Calculated properties

| Compound | Space group | Case | Theory | Remark | Energy per unit cross-sectional area to cleave into two relaxed surfaces [J m⁻²] |
|---|---|---|---|---|---|
| Cu | Fm-3m | cleavage through a sheet of Te on Cu sites in the (100) plane, 3.92 Te per nm² or 1 per 4 primitive cells of the plane, neutral cell, cut between atomic planes 1.79 Å apart | RPBE on rescaled r2SCAN geometries | not checked against measurements | 1.228 |